According to r²SCAN, the (3 1 1) surface plane of cubic Laves phase Al2Gd has a workfunction of 3.6 eV.
According to r²SCAN, the (1 1 0) surface plane of Cu3Au-type InMg3 has a workfunction of 3.8 eV.
At the r²SCAN level, the (4 0 -3) surface plane of Fe8Ga2Si in C2/m, No. 12 shows a workfunction of 4.6 eV.
At the r²SCAN+rVV10 level, the (0 1 1) surface plane of ScTe2 in Immm, No. 71 shows a workfunction of 5.5 eV.
At the r²SCAN level, the (1 0 1) surface plane of GeMgNi in Pnma, No. 62 (without spin polarization) shows a workfunction of 3.7 eV.
At the r²SCAN level, the (10-14) surface plane of CTb2Te in R-3m, No. 166 shows a workfunction of 3.7 eV.
At the r²SCAN level, the (3 3 1) surface plane of Fe5Pt in Cmmm, No. 65 shows a workfunction of 4.3 eV.
According to r²SCAN, the (1 1 1) surface plane of A15 AlMo3 has a workfunction of 4.1 eV.
According to r²SCAN, the (11-20) surface plane of CdMg3Rh4 in R-3m, No. 166 has a workfunction of 4.4 eV.
At the r²SCAN level, the (10-12) surface plane of Ti2Zr in P6/mmm, No. 191 shows a workfunction of 3.7 eV.
According to r²SCAN, the (0001) surface of Ta5Si3N in P63/mcm has a workfunction of 3.7 eV.
According to r²SCAN, the (0 1 1) surface plane of Ca2NiPd2 in Immm, No. 71 (without spin polarization) has a workfunction of 3.0 eV.
According to r²SCAN, the (10-11) surface plane of Hf3O in R-3c, No. 167 has a workfunction of 3.2 eV.
According to r²SCAN, the (3 1 0) surface plane of CsCl-type CdO has a workfunction of 4.9 eV.
According to r²SCAN, the (1 0 3) surface plane of Al4PdTi3 in P4/mmm, No. 123 has a workfunction of 4.4 eV.
At the r²SCAN+rVV10 level, the (0 2 1) surface plane of Te5Ti in Cmcm, No. 63 shows a workfunction of 4.6 eV.
According to GGA-PBEsol, the (021) surface of ZrRhCu in Cmcm has a workfunction of 3.6 eV.
At the r²SCAN level, the (0 2 1) surface plane of δ-Ni3Sb (without spin polarization) shows a workfunction of 4.7 eV.
At the r²SCAN level, the (0 2 1) surface plane of BW3 in Cmcm, No. 63 shows a workfunction of 4.8 eV.
At the r²SCAN level, the (1 0 0) surface plane of Hf3Si4Zr2 in P4_12_12, No. 92 shows a workfunction of 4.1 eV.
According to r²SCAN, the (01-12) surface plane of CHf6 in P-3m1, No. 164 has a workfunction of 3.9 eV.
At the r²SCAN level, the (10-13) surface plane of Hf3N4Y2 in P-3m1, No. 164 shows a workfunction of 2.6 eV.
At the r²SCAN level, the (312) surface of Ti4Ni4Si7 in I4/mmm (no spin) shows a workfunction of 4.5 eV.
According to r²SCAN, the (10-12) surface plane of C3SiZr4 in P6_3/mmc, No. 194 has a workfunction of 3.4 eV.
According to r²SCAN, the (2 0 1) surface plane of B2RuSc in Pnma, No. 62 has a workfunction of 3.9 eV.
According to r²SCAN+rVV10, the (100) surface of RhPt3Sb8 in P2/m has a workfunction of 4.8 eV.
At the r²SCAN level, the (2 1 0) surface plane of Nb3Te in Pm-3n, No. 223 shows a workfunction of 3.9 eV.
At the r²SCAN+rVV10 level, the (0 4 1) surface plane of ORhZr3 in Cmcm, No. 63 shows a workfunction of 3.6 eV.
At the r²SCAN level, the (10-10) surface plane of N3Sc4Sn in P6_3/mmc, No. 194 shows a workfunction of 3.0 eV.
According to r²SCAN, the (111) surface of HoPt in Cmcm has a workfunction of 3.5 eV.
At the r²SCAN+rVV10 level, the (0 1 2) surface plane of ClSTi in Pmmn, No. 59 shows a workfunction of 5.3 eV.
At the GGA-PBEsol level, the (10-10) surface plane of Co2In9Sr in P6/mmm, No. 191 (without spin polarization) shows a workfunction of 3.5 eV.